With a fit to the RPA's screening (on r2SCAN's bands), we obtain for hafnium oxysulfide (P4/nmm) an inverse range of the screening of 1.48 Å⁻¹.
With a fit to the RPA's screening (on r2SCAN's bands), we obtain for Sr2PaP3 (Immm) an inverse range of the screening of 1.25 Å⁻¹.
With a fit to the RPA's screening (on r2SCAN's bands), we obtain for hafnium selenite (P-3) an inverse range of the screening of 1.34 Å⁻¹.
With a fit to the RPA's screening (on r2SCAN's bands), we obtain for AlH5Sr (P212121) an inverse range of the screening of 1.24 Å⁻¹.
With a fit to the RPA's screening (on r2SCAN's bands), we obtain for AlO3Rh (R3m) an inverse range of the screening of 1.47 Å⁻¹.
With a fit to the RPA's screening (on r2SCAN's bands), we obtain for silver(I) bromide (P4/nmm) an inverse range of the screening of 1.31 Å⁻¹.
With a fit to the RPA's screening (on r2SCAN's bands), we obtain for BaHfN2 (P4/nmm) an inverse range of the screening of 1.36 Å⁻¹.
With a fit to the RPA's screening (on r2SCAN's bands), we obtain for BiCsSb (C2/m) an inverse range of the screening of 1.06 Å⁻¹.
With a fit to the RPA's screening (on r2SCAN's bands), we obtain for KInTe2 (I4/mcm) an inverse range of the screening of 1.14 Å⁻¹.
With a fit to the RPA's screening (on r2SCAN's bands), we obtain for ZnBe2O3 (I-4m2) an inverse range of the screening of 1.50 Å⁻¹.
Calculations on As4Si3 (I-42m) with a fit to the RPA's screening (on r2SCAN's bands) yield an inverse range of the screening of 1.24 Å⁻¹.
With a fit to the RPA's screening (on r2SCAN's bands), we obtain for TaOBr3 (P42/m) an inverse range of the screening of 1.12 Å⁻¹.
With a fit to the RPA's screening (on r2SCAN's bands), we obtain for Hg2Ga4GeSiP8 (Pm) an inverse range of the screening of 1.24 Å⁻¹.
With a fit to the RPA's screening (on r2SCAN's bands), we obtain for magnesium germanium phosphide (I-42d) an inverse range of the screening of 1.19 Å⁻¹.
With a fit to the RPA's screening (on r2SCAN's bands), we obtain for Bi2Br5Cl (Pm) an inverse range of the screening of 1.10 Å⁻¹.
With a fit to the RPA's screening (on r2SCAN's bands), we obtain for B2MgO6Zr (R-3) an inverse range of the screening of 1.47 Å⁻¹.
Calculations on wurtzite-derived MoN4Zn3 with a fit to the RPA's screening (on r2SCAN's bands) yield an inverse range of the screening of 1.39 Å⁻¹.
Calculations on InGaAlSb3 (Imm2) with a fit to the RPA's screening (on r2SCAN's bands) yield an inverse range of the screening of 1.12 Å⁻¹.
With a fit to the RPA's screening (on r2SCAN's bands), we obtain for AlAuSe4Zn2 (I-42m) an inverse range of the screening of 1.21 Å⁻¹.
With a fit to the RPA's screening (on r2SCAN's bands), we obtain for BaGeSi (P21/m) an inverse range of the screening of 1.16 Å⁻¹.
Calculations on NH4Na2Tl3Be2InAlF14 (P1) with a fit to the RPA's screening (on r2SCAN's bands) yield an inverse range of the screening of 1.30 Å⁻¹.
Calculations on YIn11N12 (Cmc21) with a fit to the RPA's screening (on r2SCAN's bands) yield an inverse range of the screening of 1.29 Å⁻¹.
With a fit to the RPA's screening (on r2SCAN's bands), we obtain for AlGaIn2Se4 (P3m1) an inverse range of the screening of 1.16 Å⁻¹.
Calculations on O3RaTi (P4mm) with a fit to the RPA's screening (on r2SCAN's bands) yield an inverse range of the screening of 1.44 Å⁻¹.